- trigonal MoTiSTe3 in P3m1: PBE+D3(BJ) formation energy per atom -0.6 eV atom⁻¹
- CsPbBrCl2 perovskite in P4/mmm: DFT (PBEsol) formation energy per atom -1.5 eV atom⁻¹
- TaVO5 in Cmmm: LAK (remark: doubtful: it includes the strain energy of another functional's geometry) formation energy per atom -2.6 eV atom⁻¹
- Pb2TiHfO6 in Amm2: optB86b-vdW (remark: doubtful: it includes the strain energy of another functional's geometry) formation energy per atom -2.7 eV atom⁻¹
- L12 AuAg3 in Pm-3m: revPBE+D3(BJ) (remark: doubtful: it includes the strain energy of another functional's geometry) formation energy per atom 0.0 eV atom⁻¹
- monoclinic Mg10Al3Cd in Cm: PET-MAD-S 1.6 (machine-learned potential) formation energy per atom 0.0 eV atom⁻¹
- cubic PtSnSe in P213: DFT (PBE) formation energy per atom -0.6 eV atom⁻¹
- cubic yttrium hexaboride (YB6) in Pm-3m: BLYP formation energy per atom -0.4 eV atom⁻¹
- tetragonal lithium aluminium chloride (LiAlCl4) in P-42c: PBE+D3 (remark: doubtful: it includes the strain energy of another functional's geometry) formation energy per atom -1.8 eV atom⁻¹
- Sn2CSi in P21/m: DFT (PBEsol) formation energy per atom 0.5 eV atom⁻¹
- Zn3CdSnSiO8 in R3m: r2SCAN+D3(BJ)-ATM formation energy per atom -1.8 eV atom⁻¹
- hexagonal carborundum (SiC) in P-6m2, input structure in space group P-6m2: PET-OMat-S (machine-learned potential) (remark: doubtful: it includes the strain energy of another functional's geometry) formation energy per atom 0.2 eV atom⁻¹; vs expt.: SiC (phase not stated): formation enthalpy = -65.3 kJ/mol, or -0.338 eV/atom (298 K)